Computed values

Task: estimate the r²SCAN result for Cs₂SnCl₄Br₂ (No. 139).
Answer: volume 33.6 Å³/atom

Task: estimate the GGA-PBEsol result for Ni₂HfGe₂(100) (No. 129) (film thickness 7.5 Å).
Answer: work function 4.44 eV

Q: What does LDA give for SnGe₂ (No. 141)?
A: The volume is 25.4 Å³/atom.

Q: What does vdW-DF2 give for the (110) surface of Mg3Sc4Al (P4/mmm) (4.9 Å film)?
A: The work function is 3.84 eV.

Q: What does HSE give for BiAsS₃(010) (No. 62) (film thickness 3.8 Å)?
A: The calculated band gap is 2.96 eV.

Q: What does r²SCAN give for Rh₃Cu₃Ni₂ (No. 38) (remark: doubtful)?
A: The energy of formation is 0.09 eV/atom.

Task: estimate the GGA-PBEsol result for CuCd₂GaSe₄ (No. 31).
Answer: volume 24.7 Å³/atom

Q: What does GGA-PBEsol give for a (100)-oriented slab of VTaC₂ (~13 Å thick, outermost V replaced by Cr) (remark: doubtful)?
A: The spin polarisation near the Fermi level is 13.83 % and the largest spin moment on one atom is 0.603 μB.